First-principles data

When cubic Zr₃Zn in #221 is calculated with r2SCAN+rVV10, the rigidity modulus is 51 GPa and the elastic modulus (E) is 130 GPa.
When triclinic Cu₂TaNb₃O₁₁ in #2 is calculated with r2SCAN+U, the rigidity modulus is 53.1 GPa and the elastic modulus (E) is 144 GPa.